{"formula": "MoIr2", "sg": "Pnma", "xc": "vdW-DF2", "density of states within about 0.4 eV of the Fermi level [states/eV per atom]": 0.569}